Calculated properties

amorphous InGaZnO4, O atom (bonded to 2 In, 1 Ga and 1 Zn at 1.86 to 2.51 Å), defect-free, quenched sample 4 by HSE06 on r2SCAN geometries (remark: such values missed their lab check; a learned potential made the glass) -> quadrupole coupling C_Q of ¹⁷O -3.02 MHz